Computed values

PW6B95-D3(BJ)//ωB97X-D3(BJ) predicts that the gas-phase proton-transfer reaction IrH(CO)4 + HI → IrI(CO)4 + H2 (remark: the same calculation in ωB97M-V missed its lab check on transition metals' reaction enthalpies) has a H(products) − H(reactants) at 298 K of -31.4 kJ/mol.
PW6B95-D3(BJ)//ωB97X-D3(BJ) gives gas-phase silyl group transfer between InF3 and SiH2Cl2 producing In(SiHCl2)F2 and HF (remark: not checked against measurements) a H(products) − H(reactants) at 298 K of -9.4 kJ/mol.
ωB97M-V//ωB97X-D3(BJ) gives the gas-phase protolysis Ni(CH2CHCH2)Cp + CH3CH2OH → Ni(CH2CHCH2)(CH3CH2O) + CpH (remark: this method missed its lab check on transition metals' reaction enthalpies) a H(products) − H(reactants) at 298 K of 131.9 kJ/mol, a Gibbs free energy of reaction at 100 °C and 1 bar of 126.5 kJ/mol, a Gibbs free energy of reaction at 200 °C and 1 bar of 125.7 kJ/mol, a Gibbs free energy of reaction at 300 °C and 1 bar of 125.1 kJ/mol and a Gibbs free energy of reaction at 400 °C and 1 bar of 124.6 kJ/mol.
CCSD(T)//ωB97X-D3(BJ) gives the gas-phase ligand-exchange reaction IrCl3 + AlH(CH3)2 → IrHCl2 + Al(CH3)2Cl (remark: not checked against measurements; a large T1 diagnostic; strong spin-orbit coupling is left out) a H(products) − H(reactants) at 298 K of -195.9 kJ/mol.